## cubic Co2GaGe (space group #225), (001) biaxial strain, ε = +1.5%
GGA-PBEsol results
min. optical phonon freq. at Γ (imag. as negative): 169.2 cm^-1